Simulation summary

Task: estimate the PBEsol result for Bi substituting for Te (4-fold site) in Ca2NiTe4O10Cl2 (P-1) (1 in 8).
Answer: total spin moment ms of the cell 3 μ_B and highest spin magnetic moment among all atomic sites 1.395 μ_B

Task: estimate the HSE06 result for a (100)-oriented surface of VRuGa (I4mm, no. 107) (slab thickness = 10.5 Å).
Answer: calculated bandgap energy 0.0 eV

Q: What does HSE06 give for Ti6CrGa5 (Immm, no. 71)?
A: The density of states within about 0.4 eV of the Fermi energy is 0.541 states/eV per atom.

Q: What does PBEsol give for the point defect V_Al^0 in Sc3InAl2N6 (C2/m, no. 12) (36 atoms per supercell, pure elements as reference)?
A: The defect formation energy is 7.6 eV.

Q: What does LDA give for the point defect Sc_Pt^0 (5-fold site) in Sc2Pt3CuSi4 (P-4m2, no. 115) (40 atoms per supercell, pure elements as reference) (remark: doubtful: it includes the strain energy of another functional's geometry)?
A: The defect formation energy is 2.6 eV.

Task: estimate the r²SCAN+SOC result for the (010) surface of Sc2PtSn (P21/m) (4.4 Å film).
Answer: conduction band minimum below the vacuum level 3.8 eV

Q: What does r2SCAN give for beta-NbPt3?
A: The density of states within about 0.4 eV of the Fermi energy is 0.470 states/eV per atom.

Task: estimate the mBEEF result for the (110) surface of Hf2NiC (Cmcm) (16.4 Å film).
Answer: calculated bandgap energy 0.0 eV